Simulation summary

Task: estimate the EAM (force field) result for a (001)-oriented surface of TiAl$_{2}$ [No. 141] (18.1 Å thick).
Answer: surface energy 1.09 J m⁻²

Task: estimate the EAM (force field) result for a (10$\bar{1}$0)-oriented surface of Cu$_{2}$Al$_{3}$ [No. 164] (14.4 Å thick).
Answer: surface energy 1.33 J m⁻²

Q: What does EAM (force field) give for the (111) surface of Pt [Fm-3m] (4.6 Å film)?
A: The surface energy is 1.37 J m⁻².
Experimentally, Pt (Fm-3m) has a mean surface energy of 2.28 J/m² (polycrystal).

Q: What does r2SCAN give for the (11-20) surface of NbP [P-6m2] (11.5 Å film) (remark: doubtful: it includes the strain energy of another functional's geometry)?
A: The surface energy is 2.49 J m⁻².

Task: estimate the PBE result for a (100)-oriented surface of BaTeS$_{2}$ [No. 113] (3.6 Å thick) (remark: doubtful: it includes the strain energy of another functional's geometry).
Answer: surface energy 0.40 J m⁻²

Q: What does PBE give for a (100)-oriented surface of lanthanum nickel borocarbide (LaNi$_{2}$B$_{2}$C) [No. 139] (3.8 Å thick)?
A: The surface energy is 1.69 J m⁻².

Task: estimate the PET-OMAD-S (machine-learned potential) result for a (11$\bar{2}$0)-oriented surface of LaAlH$_{6}$ [No. 166] (6.4 Å thick).
Answer: surface energy 0.24 J m⁻²

Q: What does SCAN give for a (001)-oriented surface of barium monosilicide (BaSi) [No. 63] (8.3 Å thick) (remark: doubtful: it includes the strain energy of another functional's geometry)?
A: The surface energy is 0.60 J m⁻².

Q: What does r2SCAN give for a (0001)-oriented surface of C40 tantalum digermanide (9.0 Å thick) (remark: doubtful: it includes the strain energy of another functional's geometry)?
A: The surface energy is 1.89 J m⁻².

Q: What does PW91 give for the (010) surface of VPtNi [Imm2] (11.0 Å film) (remark: doubtful: it includes the strain energy of another functional's geometry)?
A: The surface energy is 2.67 J m⁻².

Q: What does PBEsol give for a (100)-oriented surface of tetragonal rutile vanadium(IV) oxide (11.3 Å thick)?
A: The surface energy is 0.69 J m⁻².

Q: What does rev-vdW-DF2 give for a (110)-oriented surface of NaCl-type potassium hydride (11.9 Å thick) (remark: doubtful: it includes the strain energy of another functional's geometry)?
A: The surface energy is 0.38 J m⁻².

Task: estimate the r2SCAN result for a (11$\bar{2}$0)-oriented surface of silver aluminum ditelluride (AgAlTe$_{2}$) [No. 166] (4.1 Å thick) (remark: doubtful: it includes the strain energy of another functional's geometry).
Answer: surface energy 0.05 J m⁻²

Task: estimate the LDA result for a (100)-oriented surface of NiAl$_{5}$ [No. 12] (20.0 Å thick).
Answer: surface energy 0.89 J m⁻²

Task: estimate the MACE-MPA-0+D3(BJ) (machine-learned potential) result for a (010)-oriented surface of hafnium titanate (HfTiO$_{4}$) [No. 13] (11.2 Å thick) (remark: doubtful: this method may have relaxed the cell to another structure than the given one).
Answer: surface energy 0.80 J m⁻²

Q: What does revPBE give for a (100)-oriented surface of NbTiO$_{4}$ [No. 119] (5.9 Å thick) (remark: doubtful: it includes the strain energy of another functional's geometry)?
A: The surface energy is 0.58 J m⁻².

Task: estimate the PBE result for a (111)-oriented surface of L12-ordered Fe$_{3}$Pt (4.3 Å thick).
Answer: surface energy 1.90 J m⁻²

Task: estimate the LDA result for a (110)-oriented surface of chalcopyrite cadmium germanium diarsenide (8.4 Å thick) (remark: doubtful: it includes the strain energy of another functional's geometry).
Answer: surface energy 0.67 J m⁻²

Task: estimate the PBEsol result for a (100)-oriented surface of platinum dialuminide (PtAl$_{2}$) [No. 140] (6.1 Å thick) (remark: doubtful: it includes the strain energy of another functional's geometry).
Answer: surface energy 1.56 J m⁻²

Task: estimate the LDA result for a (11$\bar{2}$0)-oriented surface of wurtzite zinc monosulfide (7.7 Å thick) (remark: doubtful: it includes the strain energy of another functional's geometry).
Answer: surface energy 0.57 J m⁻²

Task: estimate the PBE+D3(BJ) result for the (11-20) surface of BiP [R3m] (10.2 Å film) (remark: doubtful: it includes the strain energy of another functional's geometry).
Answer: surface energy 0.86 J m⁻²

Q: What does MACE-MPA-0+D3(BJ) (machine-learned potential) give for a (001)-oriented surface of rock-salt magnesium monosulfide (13.1 Å thick)?
A: The surface energy is 0.72 J m⁻².

Q: What does PBE give for the (111) surface of Mo [Im-3m] (8.1 Å film) (remark: doubtful: it includes the strain energy of another functional's geometry)?
A: The surface energy is 3.07 J m⁻².
As measured, Mo (Im-3m) has a mean surface energy of 1.96 J/m² (solid-vapor, at the melting point).

Q: What does PBEsol give for a (010)-oriented surface of BaAg$_{2}$SnS$_{4}$ [No. 23] (10.7 Å thick)?
A: The surface energy is 0.27 J m⁻².